trigonal magnesium cadmium telluride MgCd2Te3 in #156 | PBE+D3 | cell volume per atom 34 Å³ per atom
CsLuSeTe in Pmm2 | PET-MAD-S 1.6 (machine-learned potential) | E_form -1.5 eV atom⁻¹